{"compound": "TiHf₂SiO₈", "space_group": "I4̄m2", "system": "+3.6% [110]/[001] shear strain", "method": "DFT (PBEsol)", "static dielectric constant": 16.6}
{"compound": "GaInY₂O₆", "space_group": "P6̄m2", "system": "pressure: 4 GPa", "method": "DFT (PBEsol)", "mean atomic volume [Å^3/atom]": 12.9}
{"compound": "NbMo", "space_group": "Pm-3m", "system": "on the lattice of TaNb", "method": "DFT (PBE)", "DOS near E_F (about ±0.2 eV) [states/eV per atom]": 0.687, "average Fermi velocity [10⁵ m/s]": 7.216}
{"compound": "Pd4SnN4", "space_group": "P-43m", "method": "DFT (PBEsol)", "formation energy per atom [eV/atom]": 1.02}